First-principles data

[PBEsol] perovskite SrTiO₃ with 3 Sr replaced by Ba in a supercell of 4 formula units, lowest arrangement found, stress-free, space group Pm, pseudocubic axes a ≤ b ≤ c (remark: not checked against measurements; a lower form of the perovskite cell exists; the cell is polar, so this may be a frozen ferroelectric's response; omits the quantum motion that keeps real SrTiO3 non-polar; includes local shifts around the defects): ionic polarization calculated from formal charges = 21.1 μC/cm²
[LDA] rutile TiO₂ with 1 Ti replaced by Ga and 1 by P in a supercell of 8 formula units, lowest arrangement found, stress-free, space group P1, the ideal rutile cell's axes a ≤ b (remark: not checked against measurements; functionals give different space groups; the cell is polar, so this may be a frozen ferroelectric's response; undoped rutile TiO2 comes out much too soft; includes local shifts around the defects): ionic polarization calculated from formal charges = 14.9 μC/cm²